Computed values

At the DFT-HSE06 level, BiCrO3 in R-3c (remark: not the ground state) shows a formation energy of -1.65 eV/atom.

At the HISS level, Au3N in Pm-3m, No. 221 shows an elastic constant C44 of 18.23 GPa, a Poisson's ratio (Hill average) of 0.375, a longitudinal speed of sound in a polycrystal of 3.483 km/s, a transverse speed of sound in a polycrystal of 1.560 km/s and an elastic Debye temperature of 195.1 K.

According to SevenNet-0 (machine-learned potential), In2SSe2 in Cm has a bulk modulus of 16 GPa.

At the HSE12s+SOC level, YZrNi4Al2 in P-6m2, No. 187 shows a density of states within about 0.2 eV of the Fermi level of 0.561 states/eV per atom.